First-principles data

| Compound | Space group | Case | Theory | Remark | Result |
|---|---|---|---|---|---|
| polar orthorhombic (Pca21) HfO2 with N on 3.12% of the anion sites and compensating vacancies on 1.56% of the O sites | - | (111) film at +2% biaxial strain, Hf32O61N2 cell, uniform polarization reversal with the polar and spacer layers swapping roles | LDA | not checked against measurements; another path to the same state is lower | switching barrier 117.2 meV per formula unit |
| the product complex of the gas-phase protolysis Ru(Me-amd)2(CO)2 + HCl → Ru(Me-amd)Cl(CO)2 + HMe-amd | - | singlet; HMe-amd: N,N'-dimethylacetamidine, Me-amd: N,N'-dimethylacetamidinate | PW6B95-D3(BJ)//ωB97X-D3(BJ) | not checked against measurements | enthalpy at 298 K relative to the separated reactants -122.0 kJ/mol |
| bare Ir(111) | - | band of the rock of CH2 bonded to two C (mixed with the rock of CH3 bonded to C; the higher in wavenumber of 2 such; one mode per cell) at the reacting site after the step Ru(EtCp)2 → C14H17Ru* + H* (Ru(EtCp)2 dissociates at a C-H bond of an ethyl's CH3), 1.0 nm² cell | r²SCAN+rVV10 | the product may have lower forms | share of the named motion in the band 51 % |
| shorted parallel-plate capacitor made of (0001)-oriented WZ Zn0.67Mg0.33O and (111)-oriented, vanadium-terminated VN electrodes | - | 8 cation planes thick, ordered alloy with zigzag chains of the rarer cation, rock-salt VN strained to fit the film, single domain | r²SCAN+rVV10 | not checked against measurements; an electrode reconstructed; an interface reacted; carriers spilled into the film in r2SCAN+rVV10, so barriers and fields reflect a pinned band edge, not the interface | out-of-plane zero-field polarization of the structure in the film's middle (counted from the layered hexagonal structure) 87.3 μC/cm²; electric displacement field in the film's middle 91.0 μC/cm² |
| amorphous InGaZnO_x (In/Ga/Zn molar ratio 3/2/1) | - | Ga atom (neighbours O at 1.84, 1.84 and 1.85 Å; H at 1.63 Å; nearest metal In at 3.04 Å; 1.63 Å from the defect) at an O vacancy holding one H (charge +1; as H on metal; the missing O was bonded to 1 In, 2 Ga and 1 Zn; nearest metals Ga at 1.9 Å, In at 2.4 Å, Zn at 2.5 Å, Ga at 2.6 Å and Ga at 3.5 Å) | HSE06 on r²SCAN geometries | such values missed their lab check; a learned potential made the glass | quadrupole coupling C_Q of ⁷¹Ga -11.8 MHz; field-gradient asymmetry η 0.52 |
| amorphous In-Ga oxide (In:Ga = 1:1) | - | Ga atom (bonded to 4 O at 1.86 to 1.89 Å) (the lower in coupling of 2 such), defect-free, quenched sample 5 | r²SCAN with semicore states | such values missed their lab check; a learned potential made the glass; the sign means little, as η is near 1 | quadrupole coupling C_Q of ⁷¹Ga -14.1 MHz |
| *SiCl2F → *SiCl2 + *F on the Co/Si-terminated CoSi2(110) facet | - | - | harmonic transition-state theory on RPBE//rev-vdW-DF2 | - | log10 of the forward rate constant in s⁻¹ (200 °C) 8.2; log10 of the forward rate constant in s⁻¹ (300 °C) 9.0; log10 of the forward rate constant in s⁻¹ (400 °C) 9.5; log10 of the backward rate constant in s⁻¹ (300 °C, per site at unit coverages) 10.7 |
| one Cr adatom on 4H-polytype SiC(0001) with every top Si capped by one H | - | - | r²SCAN+rVV10 | - | distance to the nearest H atom (at its lowest site) 2.20 Å; height above the clean surface's outermost atom (at its lowest site) 1.34 Å; Bader charge (at its lowest site) 0.22 e; magnitude of its Hirshfeld spin moment (at its lowest site) 5.40 μB |
| non-crystalline Ga-Zn oxide of metal composition Ga:Zn = 5:1 | - | O atom (bonded to 3 Ga; to 2 Ga and 1 Zn without the defect; 3.95 Å from the defect) at interstitial H (charge +1; as a hydroxyl; nearest metals Ga at 2.5 Å, Ga at 2.6 Å, Ga at 2.6 Å, Ga at 2.7 Å and Ga at 3.3 Å) | LAK on r²SCAN geometries | such values missed their lab check; a learned potential made the glass; includes a lasting rearrangement of the glass | quadrupole coupling C_Q of ¹⁷O 4.82 MHz |
| aminated monoclinic HfO2(001), with 3.8 bridging NH2 and 3.8 bridging OH per nm² | - | surface Hf atom (bonded to 6 O, and to O of the adsorbate; 1.6 Å below the adsorbate-free surface's top heavy atom) beside reacted H2O (split into OH (on Hf) and H (on N)), coverage 0.95 per nm² | r²SCAN ΔSCF on r²SCAN+rVV10 geometries | its lab check passed, but had no case like this; the surface is metastable, as it has a lower form; its calibration, in a metal, may not carry over; other products may be lower; less sure for a transition metal in a compound | core-level Hf 4f7/2 binding energy (from the vacuum level of the adsorbate-free surface, calibrated to one measured line) 20.93 eV |
| polar orthorhombic (Pca21) HfO2 with Y on 6.25% of the cation sites and compensating vacancies on 1.56% of the O sites, with the dopants filling adjacent cation planes in turn, normal to the polar phase's c axis | - | stress-free, Hf30Y2O63 cell, uniform polarization reversal through the tetragonal structure | GGA-PBEsol | - | spontaneous polarization (half the charge switched along c) 50.1 μC/cm² |
| orthorhombic Sb2Se3 | Pnma | Sn on Sb's site, on the 4c site with 5 Se neighbours at a mean 2.84 Å | HSE06 | not checked against measurements | highest stable charge 1 e; lowest stable charge -1 e |